We ran r2SCAN+rVV10 on MoOF4 adsorbed on clean (0001) facet of Ru (1.01 nm² periodic slab model) (remark: the adsorbed molecule has a nearly broken bond) and found that its shortest molybdenum–ruthenium distance, from the molecule to the surface is 2.58 Å, its shortest fluorine–ruthenium distance, from the molecule to the surface is 2.06 Å, its shortest oxygen–ruthenium distance, from the molecule to the surface is 2.11 Å, its maximum Mo-F bond strain in the molecule on adsorption is 20 % and its q$_{Bader}$ of the adsorbed molecule is -1.13 e.